Computed values

When the Sn<sub>C</sub>–N<sub>C</sub> complex in cubic C (Fd-3m, #227) is calculated with HSE06 hybrid DFT (remark: shallow levels aren't counted), the maximum stable charge is 1 e and the most negative stable charge state is -1 e.
When the (0001) surface of Rh6Sn5B2 (P-62m) (ending in half a plane of Sn2B over 3 Rh) is calculated with r2SCAN meta-GGA, the specific surface energy is 1.8 J/m².